Formula, Functional, Interface energy per unit area [J/m²]
interface between ScCu and AlGaAs2(001), DFT-r2SCAN, -0.48
"interface between TaSi2 and Si(001), with Bi segregated at the interface", DFT-r2SCAN, 1.69
interface between Mg2La and β-Ga2O3(100), DFT-r2SCAN, -5.78
interface between NbPt2 and β-Ga2O3(010), DFT-r2SCAN, 1.36
interface between NbNi3 and 4H-SiC(000-1), DFT-r2SCAN, 1.61
interface between In and InAlP2(110), DFT-r2SCAN, 0.41
interface between LaCu2 and AlN(0001), DFT-r2SCAN, 1.42
interface between IrO2 and CdZnTe2(001), DFT-r2SCAN, -0.41
interface between Ti3Rh5 and Ge(111), DFT-r2SCAN, 0.57
interface between ErAs and 3C-SiC(001), DFT-r2SCAN, 2.39
interface between RhBi2 and Si(001), DFT-r2SCAN, 0.38
interface between Li and ZnSe(110), DFT-r2SCAN, -4.62
Pd3Sn on Si(001), DFT-r2SCAN, -0.01
"interface between SrSi and Si(001), with Te segregated at the interface", DFT-r2SCAN, 0.18
Sc3Si5 on GaN(000-1), DFT-r2SCAN, 0.65
interface between Ti2AlN and c-BN(110), DFT-r2SCAN, 0.84
interface between OsB2 and Ge(111), DFT-r2SCAN, 1.83
interface between TiGa3 and 4H-SiC(000-1), DFT-r2SCAN, 1.50
interface between Au3Cu and AlN(0001), DFT-r2SCAN, 1.70
interface between IrO2 and AlP(110), DFT-r2SCAN, -5.69
interface between ErBi and InGaP2(001), DFT-r2SCAN, -0.08
interface between HfC and c-BN(001), DFT-r2SCAN, 4.74
interface between YSi and diamond(110), DFT-r2SCAN, 3.61
interface between ScIr2 and AlGaN2(000-1), DFT-r2SCAN, 1.63
MoNi3 on O-terminated diamond(111), DFT-r2SCAN, -2.37
interface between BaSi and 6H-SiC(0001), DFT-r2SCAN, 1.84
interface between LaRh3 and AlAs(001), DFT-r2SCAN, -0.28
interface between V3Ge and GaSb(001), DFT-r2SCAN, 1.34
interface between Cr3Ge and SiGe(001), DFT-r2SCAN, 1.38
"Ir2Si on Si(110), with segregated Cl", DFT-r2SCAN, -0.32
interface between Ti3AlC2 and c-BN(110), DFT-r2SCAN, 0.99
"interface between Ta2Si and Si(001), with B segregated at the interface", DFT-r2SCAN, 1.39